aqueous cleavage of the Ge-Ge bond of Ge(OH)-Ge at a corner of a ten-atom cage cut from germanium and capped with H, as on a (111) face (a cluster model of germanium) by F⁻, 1 M etchant, +3 explicit H2O, direct reaction, no adduct formed / ωB97M-V/SMD//B3LYP-D4 (remark: this method missed its lab check; the change with temperature is unreliable; ωB97M-V's barriers for Ge and SiGe are far above those from measured etch rates) / Gibbs free energy of activation ΔG‡ at 80 °C for the greatest climb from the reactants or any previously reached minimum 153.2 kJ mol⁻¹ / log10 k (Eyring, per bond, k in s⁻¹, 80 °C, 1 M etchant) -9.8